Simulation summary

Sn2SSe [Imma]; revPBE; energy relative to the R-3m order 4.450 meV/atom
TiTaC₂ [Fd3̄m, no. 227]; RPBE (remark: doubtful: it includes the strain energy of another functional's geometry); energy relative to the R-3m order 0.057 meV/atom
L10 CoNi; LDA (remark: doubtful: it includes the strain energy of another functional's geometry); energy relative to the R-3m order 0.386 meV/atom
TiCrC₂ [Fd3̄m, no. 227]; PBE (remark: doubtful); energy relative to the R-3m order 5.182 meV/atom
Zr₂CO [Fd3̄m, no. 227]; r2SCAN (remark: doubtful: it includes the strain energy of another functional's geometry); energy relative to the R-3m order -4.246 meV/atom
L10 PdPt; EAM (force field); energy relative to the R-3m order 13.94 meV/atom
Pb2SeTe [C2/m], P2/m order with 50% unlike pairs; HSE06 (remark: doubtful: it includes the strain energy of another functional's geometry); energy relative to the R-3m order -0.014 meV/atom
TiNbC₂ [Imma, no. 74]; PET-OMat-S (machine-learned potential); energy relative to the R-3m order 3.171 meV/atom
TiVC₂ [Fd3̄m, no. 227]; r2SCAN (remark: doubtful: it includes the strain energy of another functional's geometry); energy relative to the R-3m order -0.305 meV/atom
HfNbC₂ [P4/mmm, no. 123]; BLYP (remark: doubtful: it includes the strain energy of another functional's geometry); energy relative to the R-3m order 12.88 meV/atom
SnGeTe₂ [P4/mmm, no. 123]; PBEsol; energy relative to the R-3m order 25.68 meV/atom
HfZrC₂ [Imma, no. 74]; RPBE (remark: doubtful: it includes the strain energy of another functional's geometry); energy relative to the R-3m order -0.022 meV/atom
Nb₂CN [P4/mmm, no. 123]; PBEsol (remark: doubtful); energy relative to the R-3m order 27.09 meV/atom
Zr₂CN [P4/mmm, no. 123]; WC (remark: doubtful: it includes the strain energy of another functional's geometry); energy relative to the R-3m order -3.169 meV/atom
Pb₂SSe [P4/mmm, no. 123]; MACE-MPA-0 (machine-learned potential); energy relative to the R-3m order 5.459 meV/atom
RhCo [Imma, no. 74]; PBEsol (remark: doubtful: it includes the strain energy of another functional's geometry); energy relative to the R-3m order 37.32 meV/atom